Simulation summary

S2O7I3Cl3 (space group P1) by r2SCAN+D4 => energy of formation -0.75 eV per atom
Ta2HfCaO8 (space group P2) by r²SCAN => energy of formation -3.38 eV per atom
BeNa2H4 (space group Fddd) by PBE => energy of formation -0.21 eV per atom
AgBaF4 (space group Cmc21) by r²SCAN => energy of formation -2.74 eV per atom